First-principles data

Calculations on the (001) surface of PrMoO4Br in P-1 (ending in O over Br and Mo, from the bulk band edges) with HSE06 hybrid DFT (remark: 4f levels left out) yield an E_vac − E_VBM of 8.08 eV.